Calculated properties

compound, space group, case, theory, result, lab value
tetragonal La2AgCuO2Se2, P-4m2, -, r2SCAN, copper electric field gradient (V_zz) -0.43 ×10²¹ V/m²; η_Q(Cu) 0.00; absolute value of eQV_zz/h at the copper nucleus 2.31 MHz; highest NQR transition frequency for Cu 1.16 MHz; selenium electric field gradient (V_zz) 5.04 ×10²¹ V/m²; η_Q(Se) 0.31, -
trigonal Ge2As2Te5, P-3m1, -, r2SCAN+rVV10, hole eff. mass (ab plane) 0.21 m₀; effective hole mass along the crystallographic c axis 0.17 m₀, -
tetragonal Sr2Ca2In2N, I4_1/amd, -, r2SCAN, E_f -0.70 eV/atom, -
tetragonal Pd6SnBi, P4/mmm, -, r2SCAN, mean Bader atomic volume of palladium 16.4 Å3; mean Bader atomic volume of tin 15.6 Å3; mean Bader atomic volume of bismuth 18.8 Å3, -
Cs4TlSbCl12, I41/amd, -, r2SCAN+rVV10, compression modulus 15 GPa, -
cubic TaMnFeIr, F-43m, -, r2SCAN, absolute local spin moment on Ta including SOC 0.24 μ_B; absolute local spin moment on Mn including SOC 3.63 μ_B; absolute local spin moment on Fe including SOC 1.65 μ_B; absolute local spin moment on Ir including SOC 0.26 μ_B; total m_s (with SOC) 5.03 μB per formula unit, -
orthorhombic ZrNbO4F, P222_1, -, r2SCAN, m_h* along b 1.4 m₀; a-axis hole effective mass 1.7 m₀; effective hole mass along the crystallographic c axis 6.7 m₀, -
monoclinic La2Y3Ir2, C2/m, -, r2SCAN, lanthanum 5d density of states at the Fermi energy per eV per lanthanum atom 1.32; lanthanum 4f density of states at the Fermi energy per eV per lanthanum atom 0.11; yttrium 4d density of states at the Fermi energy per eV per yttrium atom 0.84; iridium 5d density of states at the Fermi energy per eV per iridium atom 0.19, -
Sc4C2O, R-3m, -, r2SCAN, scandium 3d density of states at the Fermi energy per eV per scandium atom 0.43; carbon 2p density of states at the Fermi energy per eV per carbon atom 0.049; oxygen 2p density of states at the Fermi energy per eV per oxygen atom 0.015, -
wurtzite InN, P63mc, -, GW (G0W0 from HSE06), calculated smallest direct gap 0.90 eV; QP weight at the VBM 0.73; quasiparticle residue at the bottom of the conduction band 0.78, "band gap 0.7 eV (wurtzite, 298 K, approximate)"
Ti6InSb2, P-62m, -, r2SCAN, absorptive part of the interband relative permittivity at 3 eV 12; absorptive part of the interband relative permittivity at 5 eV 8.9, -
cubic ScFeCo4, F-43m, -, r2SCAN, site-projected magnetic moment of Sc -0.40 μ_B; site-projected magnetic moment of Fe 3.18 μ_B; site-projected magnetic moment of Co 1.77 μ_B, -
monoclinic CmSbBr6, C2, -, r2SCAN+rVV10, E_f -1.32 eV/atom, -
monoclinic AgZnAl2, P2/m, -, r2SCAN, silver electric field gradient (V_zz) -4.55 ×10²¹ V/m²; η_Q(Ag) 0.04; zinc electric field gradient (V_zz) -4.17 ×10²¹ V/m²; η_Q(Zn) 0.16; absolute value of eQV_zz/h at the zinc nucleus 12.3 MHz; highest NQR transition frequency for Zn 3.68 MHz, -
tetragonal VCrPt2, P4/mmm, -, r2SCAN, absorptive part of the interband relative permittivity at 3 eV 29; absorptive part of the interband relative permittivity at 5 eV 7.5, -
triclinic C30H22N8O2, P-1, -, r2SCAN+rVV10, electron effective mass at 10° from the a axis 4.0 m₀; electron effective mass m_e* at 4° to [1−1−1] 18 m₀; electron effective mass at 26° from the normal to the ac plane 30 m₀, -
triclinic RbPH2Cl8, P-1, -, r2SCAN+rVV10, electron effective mass m_e* at 22° to [1−11] 1.9 m₀; electron effective mass m_e* at 18° to [1−1−1] 2.7 m₀; electron effective mass m_e* at 14° to [110] 9.7 m₀, -
triclinic C18H13Br, P-1, -, r2SCAN + spin-orbit coupling, r2SCAN-calculated gap including spin-orbit effects 3.44 eV, -
hexagonal Lu5Ni19B6, P6/mmm, -, r2SCAN, mean Bader atomic volume of lutetium 13.4 Å3; mean Bader atomic volume of nickel 12.3 Å3; mean Bader atomic volume of boron 8.0 Å3, -
tetragonal Hf4GaSb, P4/mcc, -, r2SCAN, "abs. cross section per particle volume (small sphere in water, 400–700 nm) 14 μm²/μm³; abs. cross section per particle volume (small sphere in water, 700–1350 nm) 5.8 μm²/μm³", -
orthorhombic MnUO4, Cmmm, -, r2SCAN+U, electron DOS effective mass 7.0 m₀; effective density of states in the conduction band at room temperature 4.7e+20 per cm³; energy difference from the first conduction band to the next with the same spin 0.00 eV; energy distance to the bottom of the conduction band of opposite spin 0.10 eV; effective mass of a hole (m*_h) 1.3 m₀; density of states effective mass of holes 1.7 m₀, -
LiSmSn, P63mc, -, r2SCAN, "abs. cross section per particle volume (small sphere in water, 400–700 nm) 18 μm²/μm³; abs. cross section per particle volume (small sphere in water, 700–1350 nm) 4.9 μm²/μm³", -
triclinic FeSn2V3(PO4)6, P1, 119Sn Mössbauer spectrum, r2SCAN, average isomer shift relative to CaSnO3 or SnO2 3.84 mm/s, -
orthorhombic YMnSi2, Cmcm, -, r2SCAN, logarithmic volume derivative of the magnetic moment 1.04; bulk modulus 120 GPa, -